tricobalt phosphide [P4/nmm, No. 129], (102) surface plane by DFT (r2SCAN) → workfunction 4.26 eV
LiMg4InSi [P4/mmm], (101) surface by DFT (r2SCAN) → workfunction 2.78 eV
In2GeTe3 [Immm, No. 71], (001) surface plane by DFT (r2SCAN) → workfunction 4.51 eV
RhIrP [F-43m, No. 216], (100) surface plane by DFT (r2SCAN) → workfunction 5.02 eV
A15 Mo3Ge, (110) surface plane by DFT (r2SCAN) → workfunction 4.56 eV
iridium trioxide [R-3c, No. 167], (10-14) surface plane by DFT (r2SCAN) → workfunction 6.99 eV
TiWO4 [P21/m, No. 11], (10-1) surface plane by DFT (r2SCAN) → workfunction 5.63 eV
Tc5Si3 [P63/mcm, No. 193], (10-10) surface plane by DFT (r2SCAN) → workfunction 4.92 eV
HfTiC2 [R-3m, No. 166], (10-14) surface plane by DFT (r2SCAN) → workfunction 4.35 eV
WTc3 [P63/mmc, No. 194], (0001) surface plane by DFT (r2SCAN) → workfunction 4.70 eV
BaNi2Ge2 [I4/mmm, No. 139], (105) surface plane, non-spin-polarized by DFT (r2SCAN) → workfunction 2.88 eV
Y2Sc4SiS5 [Cmmm, No. 65], (010) surface plane by DFT (r2SCAN) → workfunction 2.92 eV
Tm3S4 [I4/mmm], (100) surface by r2SCAN+rVV10 → workfunction 3.06 eV
MgCu3 [Pm-3m, No. 221], (221) surface plane by DFT (r2SCAN) → workfunction 4.20 eV
Fe9Sn [P4/m], (121) surface by DFT (r2SCAN) → workfunction 4.61 eV
ZrNb10N [P4/nmm, No. 129], (110) surface plane by DFT (r2SCAN) → workfunction 4.37 eV